r²SCAN+rVV10 run on LiBa2AgP2 (space group P-6m2) finished: electron effective mass = 0.50 electron masses
r²SCAN+U+rVV10 run on NaLiVBr6 (space group C2) finished: electron effective mass = 2.50 electron masses
r²SCAN+rVV10 run on Cs4Re6S13 (space group C2/c) finished: electron effective mass = 3.40 electron masses
r2SCAN run on BiBO3 (space group R3m) finished: electron effective mass = 0.54 electron masses